Calculated properties

formula, space group, case, theory, remark, result
ruthenium monosilicide, #221, V_Si–He complex, r²SCAN+rVV10 on rescaled r²SCAN geometries, not checked against measurements, log10 of the vacancy-to-host-atom ratio at which half of the helium is trapped at 100 °C -62.1; log10 of the vacancy-to-host-atom ratio at which half of the helium is trapped at 400 °C -34.3; log10 of the vacancy-to-host-atom ratio at which half of the helium is trapped at 800 °C -21.4
a regular Al-O bond near the interface of Al2O3 on As-terminated In0.5Ga0.5As(001), -, "1.0 Å into the amorphous Al2O3 from interface 1, the upper As-terminated (001) face of In0.5Ga0.5As against Al2O3, total charge 0, reaction: Al-O + NH3 → Al-NH2 + H-O", RPBE + transition-state theory with a kT/h prefactor, one path at one site in one model; the bonds that change differ from those named; an end point may not be fully relaxed; not checked against measurements, log10 of the forward rate constant (s⁻¹) from the ZPE-corrected barrier at 125 °C -20.5; log10 of the forward rate constant (s⁻¹) from the ZPE-corrected barrier at 400 °C -6.6